HSE06 hybrid DFT gives tetragonal NbSbP2O10 (space group P4mm) (remark: doubtful: it includes the strain energy of another functional's geometry) an energy relative to the composition-weighted average of NbPO5 and SbPO5 in their P4/nmm forms of 6.874 meV/atom.